Bromine substituting for sulfur in Pb4SSe2Te (space group Pmmm) (site fraction 1/4) was studied in PBEsol (remark: doubtful), where its substitution energy equals -0.07 eV.

Ge substituting for In in InAlAsSb (space group P3m1) (1 in 9) was studied in PBE (remark: doubtful: it includes the strain energy of another functional's geometry), where its substitution energy equals 0.92 eV.

Zinc substituting for gallium (site 2 of 2) in Ga3AlAs4 (space group Pmm2) (site fraction 1/12) was studied in PBEsol, where its substitution energy equals 0.68 eV.

Arsenic substituting for sulfur (site 3 of 3) in TiMoS3Se (space group P3m1) (site fraction 1/12) was studied in PET-OMAD-S (machine-learned potential) (remark: doubtful: it includes the strain energy of another functional's geometry), where its substitution energy equals 2.11 eV.

Within PBE+D3(BJ), gallium substituting for magnesium in Mg4TeO7 (space group F-43m) (site fraction 1/8) (remark: doubtful: it includes the strain energy of another functional's geometry) is found to have a substitution energy of 0.89 eV.

Arsenic substituting for germanium in GeSi5 (space group P-1) (site fraction 1/4) was studied in PBE (remark: doubtful), where its substitution energy equals 0.34 eV.

Antimony substituting for tellurium (site 3 of 3) in Mo2SeTe3 (space group P3m1) (site fraction 1/12) was studied in PET-OMat-S (machine-learned potential) (remark: doubtful: it includes the strain energy of another functional's geometry), where its substitution energy equals 0.91 eV.

Within r2SCAN+SOC, aluminum substituting for silicon in cubic strontium disilicide (site fraction 1/16) (remark: doubtful: it includes the strain energy of another functional's geometry) is found to have a substitution energy of 0.07 eV.

Silicon substituting for aluminum (site 2 of 4) in InAl2N3 (space group P3m1) (site fraction 1/12) was studied in r2SCAN+D4 (remark: doubtful: it includes the strain energy of another functional's geometry), where its substitution energy equals 1.89 eV.

Titanium substituting for tantalum in Ta2Nb3N5 (space group P-6m2) (site fraction 1/8) was studied in PBE, where its substitution energy equals -0.51 eV.

Selenium substituting for phosphorus (next to 3 Al and 1 Ga) in GaAlP2 (space group P3m1) (site fraction 1/18) was studied in PBEsol, where its substitution energy equals 0.53 eV.

Within r2SCAN, zinc substituting for mercury (site 4 of 4) in CdHg4Se4Te (space group Imm2) (site fraction 1/12) (remark: doubtful: it includes the strain energy of another functional's geometry) is found to have a substitution energy of -1.06 eV.

Within PBEsol, copper substituting for calcium in CaPbS2 (space group R-3m) (site fraction 1/7) is found to have a substitution energy of 5.11 eV.

Bismuth substituting for phosphorus in langasite-type Ba3Zn3P2TeO14 (site fraction 1/4) was studied in PW91 (remark: doubtful: it includes the strain energy of another functional's geometry), where its substitution energy equals 7.89 eV.

Silver substituting for platinum in PtCuAl4 (space group I422) (site fraction 1/4) was studied in PET-OMat-S (machine-learned potential), where its substitution energy equals 2.47 eV.

Tin substituting for aluminum (site 2 of 2) in InGaAl2N4 (space group I-4) (site fraction 1/8) was studied in PBE, where its substitution energy equals 4.26 eV.

Within MACE-MPA-0 (machine-learned potential), sulfur substituting for bromine in Th2N2BrCl (space group P21/m) (site fraction 1/4) is found to have a substitution energy of 0.74 eV.

Within PBEsol, C substituting for N (next to 3 Ti and 3 Zr) in HfZrTiN3 (space group P3m1) (1 in 12) is found to have a substitution energy of 1.76 eV.

Within PBEsol, bismuth substituting for magnesium in Mg4SiGe (space group P4/mmm) (site fraction 1/16) (remark: doubtful: it includes the strain energy of another functional's geometry) is found to have a substitution energy of 1.55 eV.

Within TPSS, As substituting for Si (next to 1 C) in CSi3 (space group P3m1) (1 in 27) (remark: doubtful: it includes the strain energy of another functional's geometry) is found to have a substitution energy of 0.94 eV.

Within MACE-MPA-0 (machine-learned potential), ruthenium substituting for cobalt (next to 12 Co) in FeCo3 (space group P4/mmm) (site fraction 1/24) (remark: doubtful: it relaxed to a cell whose proportions differ from the given one's by over 8%) is found to have a substitution energy of 0.63 eV.

Within LDA, silicon substituting for bismuth (site 7 of 8) in Bi4S3Se3 (space group Pm) (site fraction 1/16) is found to have a substitution energy of 0.71 eV.

Scandium substituting for aluminum in aluminum nitride (space group F-43m) (site fraction 1/27) was studied in r2SCAN (remark: doubtful), where its substitution energy equals 0.34 eV.

Tellurium substituting for selenium (next to 3 Hf) in HfSnSe4 (space group P-3m1) (site fraction 1/16) was studied in r2SCAN+D3(BJ), where its substitution energy equals 0.91 eV.

Within PET-OMAD-S (machine-learned potential), lead substituting for indium in In2AlGaAs3Sb (space group Pmm2) (site fraction 1/8) is found to have a substitution energy of 1.01 eV.

Tin substituting for antimony (site 2 of 2) in GeBi2Sb2Te7 (space group P3m1) (site fraction 1/6) was studied in rev-vdW-DF2, where its substitution energy equals -0.10 eV.

Within PBE+D3(BJ), selenium substituting for sulfur in MgSnSTe (space group R3m) (site fraction 1/13) (remark: doubtful: it includes the strain energy of another functional's geometry) is found to have a substitution energy of 0.27 eV.

Within PBEsol, arsenic substituting for sulfur (5-fold site) in Ba2CuHgS4 (space group P4/mmm) (site fraction 1/16) is found to have a substitution energy of 2.03 eV.

In substituting for Sn in SnSiGe2 (space group P-4m2) (1 in 8) was studied in PBEsol (remark: doubtful), where its substitution energy equals 0.27 eV.

Arsenic substituting for selenium (site 2 of 3) in Hf2Se3Te (space group P3m1) (site fraction 1/12) was studied in PBE+D3(BJ), where its substitution energy equals 1.82 eV.

Within PET-MAD-S 1.6 (machine-learned potential), tin substituting for niobium in Ta2NbC3 (space group P-3m1) (site fraction 1/4) is found to have a substitution energy of 4.73 eV.

Germanium substituting for silicon (9-fold site) in diplatinum silicide (space group P31m) (site fraction 1/9) was studied in PET-OMAD-S (machine-learned potential), where its substitution energy equals 1.03 eV.